Simulation summary

formula  system  method  remark  result
V_O near the a-HfO2/a-Al2O3 interface  0.1 Å deep in a-Al2O3, measured from interface 1  TASK  one site in one model; shallow levels aren't counted; probably a metastable form; a lower structure may be missing  stable charge state at the a-HfO2 VBM 2 e
interstitial H near the interface of amorphous HfO2 on amorphous SiO2  5.5 Å into the amorphous HfO2 from interface 2, bonded to 1 O at charge +2, bonded to 3 Hf at charge -1  r2SCAN meta-GGA  one site in one model; shallow levels aren't counted  stable charge state at the a-HfO2 VBM 1 e; defect charge state with the Fermi level at the conduction band edge of amorphous HfO2 -1 e